With r²SCAN+rVV10, we obtain for glassy Al₀.₆₉Zr₀.₁₆Ti₀.₁Hf₀.₀₅O₁.₆₆ (remark: a learned potential made the glass; this method failed its lab check; its conductivities tend to be low) a Allen-Feldman thermal conductivity at 300 K of 1.22 W/(m K) and a thermal diffusivity at 300 K of 0.481 mm²/s.
Calculations on glassy B-N (20 at.% N, balance B, 2.949 g/cc) with r²SCAN+rVV10 (remark: a learned potential made the glass; the glass is under strong stress; this method failed its lab check; its conductivities tend to be low) yield a Allen-Feldman thermal conductivity at 300 K of 2.05 W/(m K) and a thermal diffusivity at 300 K of 0.745 mm²/s.
Calculations on glassy silicon calcium oxynitride (Ca/(Si+Ca) = 0.31, N/(N+O) = 0.52) with r²SCAN+rVV10 (remark: a learned potential made the glass; this method failed its lab check; its conductivities tend to be low) yield a Allen-Feldman thermal conductivity at 300 K of 0.932 W/(m K) and a thermal diffusivity at 300 K of 0.465 mm²/s.
Calculations on amorphous Si82Ge10Ca8 oxide with r²SCAN+rVV10 (remark: a learned potential made the glass; the cells have voids; this method failed its lab check; its conductivities tend to be low) yield a Allen-Feldman thermal conductivity at 300 K of 0.856 W/(m K) and a thermal diffusivity at 300 K of 0.499 mm²/s.
Calculations on glassy hafnium silicon oxynitride (Si/(Hf+Si) = 0.26, N/(N+O) = 0.11) with r²SCAN+rVV10 (remark: a learned potential made the glass; this method failed its lab check; its conductivities tend to be low) yield a Allen-Feldman thermal conductivity at 300 K of 0.682 W/(m K) and a thermal diffusivity at 300 K of 0.297 mm²/s.
With r²SCAN+rVV10, we obtain for glassy Si₀.₃₆La₀.₁₄Te₀.₅O₁.₉₃ (remark: a learned potential made the glass; this method failed its lab check; its conductivities tend to be low) a Allen-Feldman thermal conductivity at 300 K of 0.523 W/(m K) and a thermal diffusivity at 300 K of 0.267 mm²/s.
With r²SCAN+rVV10, we obtain for glassy InZnOx (In:Zn = 57:43) (remark: a learned potential made the glass; this method failed its lab check; its conductivities tend to be low) a Allen-Feldman thermal conductivity at 300 K of 0.789 W/(m K) and a thermal diffusivity at 300 K of 0.306 mm²/s.
With r²SCAN+rVV10, we obtain for glassy aluminum hafnium lanthanum oxynitride (Hf/(Al+Hf+La) = 0.29, La/(Al+Hf+La) = 0.15, N/(N+O) = 0.13) (remark: a learned potential made the glass; this method failed its lab check; its conductivities tend to be low) a Allen-Feldman thermal conductivity at 300 K of 0.826 W/(m K) and a thermal diffusivity at 300 K of 0.350 mm²/s.
Calculations on glassy Te₀.₅Se₀.₃₉Sb₀.₁₁ with r²SCAN+rVV10 (remark: a learned potential made the glass; this method failed its lab check; its conductivities tend to be low) yield a Allen-Feldman thermal conductivity at 300 K of 0.151 W/(m K) and a thermal diffusivity at 300 K of 0.124 mm²/s.
Calculations on glassy Ta₀.₆Al₀.₂₄Ge₀.₁₆O₂.₁₈ with r²SCAN+rVV10 (remark: a learned potential made the glass; this method failed its lab check; its conductivities tend to be low) yield a Allen-Feldman thermal conductivity at 300 K of 0.701 W/(m K) and a thermal diffusivity at 300 K of 0.316 mm²/s.
Calculations on amorphous C72H28 at 2.498 g/cm³ with r²SCAN+rVV10 (remark: a learned potential made the glass; the glass is under strong stress; this method failed its lab check; its conductivities tend to be low) yield a Allen-Feldman thermal conductivity at 300 K of 1.73 W/(m K) and a thermal diffusivity at 300 K of 0.889 mm²/s.
With r²SCAN+rVV10, we obtain for glassy Si₀.₅₃Na₀.₂₆Zr₀.₁₂Ti₀.₀₉O₁.₆₁ (remark: a learned potential made the glass; this method failed its lab check; its conductivities tend to be low) a Allen-Feldman thermal conductivity at 300 K of 0.725 W/(m K) and a thermal diffusivity at 300 K of 0.368 mm²/s.
Calculations on amorphous Si60N21B11H8 at 2.279 g/cm³ with r²SCAN+rVV10 (remark: a learned potential made the glass; the alloy has partly unmixed; this method failed its lab check; its conductivities tend to be low) yield a Allen-Feldman thermal conductivity at 300 K of 0.701 W/(m K) and a thermal diffusivity at 300 K of 0.398 mm²/s.
With r²SCAN+rVV10, we obtain for glassy In₀.₇₂Zn₀.₁₇Al₀.₁₁O₁.₄₂ (remark: a learned potential made the glass; this method failed its lab check; its conductivities tend to be low) a Allen-Feldman thermal conductivity at 300 K of 0.777 W/(m K) and a thermal diffusivity at 300 K of 0.310 mm²/s.
With r²SCAN+rVV10, we obtain for glassy boron-nitrogen-hydrogen (45 at.% B, 45 at.% N and 10 at.% H, 3.070 g/cc) (remark: a learned potential made the glass; the glass is under strong stress; this method failed its lab check; its conductivities tend to be low) a Allen-Feldman thermal conductivity at 300 K of 2.17 W/(m K) and a thermal diffusivity at 300 K of 0.903 mm²/s.
With r²SCAN+rVV10, we obtain for amorphous Si87Ca13 oxynitride with 66% N (remark: a learned potential made the glass; this method failed its lab check; its conductivities tend to be low) a Allen-Feldman thermal conductivity at 300 K of 1.10 W/(m K) and a thermal diffusivity at 300 K of 0.561 mm²/s.
Calculations on glassy Hf₀.₆₈Ta₀.₃₂O₂.₁₆ with r²SCAN+rVV10 (remark: a learned potential made the glass; this method failed its lab check; its conductivities tend to be low) yield a Allen-Feldman thermal conductivity at 300 K of 0.804 W/(m K) and a thermal diffusivity at 300 K of 0.321 mm²/s.
Calculations on glassy silicon oxynitride (N/(N+O) = 0.15) with r²SCAN+rVV10 (remark: a learned potential made the glass; this method failed its lab check; its conductivities tend to be low) yield a Allen-Feldman thermal conductivity at 300 K of 0.986 W/(m K) and a thermal diffusivity at 300 K of 0.566 mm²/s.
Calculations on glassy Si₀.₈₁Ca₀.₁₉O₁.₈₁ with r²SCAN+rVV10 (remark: a learned potential made the glass; the cells have voids; this method failed its lab check; its conductivities tend to be low) yield a Allen-Feldman thermal conductivity at 300 K of 0.864 W/(m K) and a thermal diffusivity at 300 K of 0.485 mm²/s.
Calculations on glassy Se₀.₃₃Te₀.₂₇As₀.₂Ge₀.₂ with r²SCAN+rVV10 (remark: a learned potential made the glass; this method failed its lab check; its conductivities tend to be low) yield a Allen-Feldman thermal conductivity at 300 K of 0.137 W/(m K) and a thermal diffusivity at 300 K of 0.109 mm²/s.
Calculations on glassy Ge₀.₄₈Se₀.₂₇Te₀.₂₅ with r²SCAN+rVV10 (remark: a learned potential made the glass; this method failed its lab check; its conductivities tend to be low) yield a Allen-Feldman thermal conductivity at 300 K of 0.187 W/(m K) and a thermal diffusivity at 300 K of 0.133 mm²/s.
With r²SCAN+rVV10, we obtain for glassy Sn₀.₆₅Zn₀.₂₂W₀.₁₃O₁.₉₁ (remark: a learned potential made the glass; this method failed its lab check; its conductivities tend to be low) a Allen-Feldman thermal conductivity at 300 K of 0.742 W/(m K) and a thermal diffusivity at 300 K of 0.304 mm²/s.
Calculations on glassy Te₀.₄Ge₀.₃₈Sb₀.₂₂ with r²SCAN+rVV10 (remark: a learned potential made the glass; this method failed its lab check; its conductivities tend to be low) yield a Allen-Feldman thermal conductivity at 300 K of 0.159 W/(m K) and a thermal diffusivity at 300 K of 0.123 mm²/s.
Calculations on amorphous Al55Ba35B10 oxide with r²SCAN+rVV10 (remark: a learned potential made the glass; this method failed its lab check; its conductivities tend to be low) yield a Allen-Feldman thermal conductivity at 300 K of 0.609 W/(m K) and a thermal diffusivity at 300 K of 0.321 mm²/s.
With r²SCAN+rVV10, we obtain for amorphous Si75Y25 oxide (remark: a learned potential made the glass; this method failed its lab check; its conductivities tend to be low) a Allen-Feldman thermal conductivity at 300 K of 0.777 W/(m K) and a thermal diffusivity at 300 K of 0.412 mm²/s.
Calculations on glassy Te₀.₅₃Si₀.₄₇ with r²SCAN+rVV10 (remark: a learned potential made the glass; this method failed its lab check; its conductivities tend to be low) yield a Allen-Feldman thermal conductivity at 300 K of 0.144 W/(m K) and a thermal diffusivity at 300 K of 0.125 mm²/s.
Calculations on glassy ZnInSnOx (Zn:In:Sn = 43:33:24) with r²SCAN+rVV10 (remark: a learned potential made the glass; this method failed its lab check; its conductivities tend to be low) yield a Allen-Feldman thermal conductivity at 300 K of 0.781 W/(m K) and a thermal diffusivity at 300 K of 0.304 mm²/s.
With r²SCAN+rVV10, we obtain for amorphous Si42Al34Mg24 oxide (remark: a learned potential made the glass; this method failed its lab check; its conductivities tend to be low) a Allen-Feldman thermal conductivity at 300 K of 1.09 W/(m K) and a thermal diffusivity at 300 K of 0.501 mm²/s.
With r²SCAN+rVV10, we obtain for glassy In₀.₇₇Si₀.₁₇Ge₀.₀₆O₁.₆₁ (remark: a learned potential made the glass; this method failed its lab check; its conductivities tend to be low) a Allen-Feldman thermal conductivity at 300 K of 0.690 W/(m K) and a thermal diffusivity at 300 K of 0.290 mm²/s.
With r²SCAN+rVV10, we obtain for glassy Al₀.₅₆Zr₀.₃₉Hf₀.₀₅O₁.₇₂ (remark: a learned potential made the glass; this method failed its lab check; its conductivities tend to be low) a Allen-Feldman thermal conductivity at 300 K of 1.06 W/(m K) and a thermal diffusivity at 300 K of 0.429 mm²/s.
With r²SCAN+rVV10, we obtain for amorphous Hf61Si24Zr15 oxynitride with 23% N (remark: a learned potential made the glass; this method failed its lab check; its conductivities tend to be low) a Allen-Feldman thermal conductivity at 300 K of 0.735 W/(m K) and a thermal diffusivity at 300 K of 0.313 mm²/s.
Calculations on amorphous Ba40Al35Hf25 oxide with r²SCAN+rVV10 (remark: a learned potential made the glass; this method failed its lab check; its conductivities tend to be low) yield a Allen-Feldman thermal conductivity at 300 K of 0.536 W/(m K) and a thermal diffusivity at 300 K of 0.279 mm²/s.